| Formula | Space group | Case | Method | Remark | Result |
|---|---|---|---|---|---|
| bare Ru(0001) surface | - | band of the skeletal bend at W bonded to five F and three Ru (mixed with the Ru-F stretch of F bonded to Ru and W; the lower in wavenumber of 2 such; one mode per cell) at the reacting site before the step WF5* → WF4* + F* (earlier: WF6 dissociates at its bond to F), 1.0 nm² supercell | rev-vdW-DF2 | such values missed their lab check in r2SCAN+rVV10 | harmonic vibrational wavenumber ν̃ 311 cm^-1 |
| diamond-cubic Ge | Fd-3m | Cr on Ge's site, neutral, 2 unpaired electrons | HSE06 (partly with r²SCAN force constants) + T-matrix and Boltzmann transport | the same calculation in r2SCAN missed its lab check; leaves out scattering by the defect's spin or reorientation; from a small supercell, whose images affect the defect strongly | defect concentration at which κ_latt(300 K) is 10% below its defect-free value 7.7e+18 cm^-3; defect concentration at which κ_latt(300 K) is 50% below its defect-free value 1.6e+20 cm^-3 |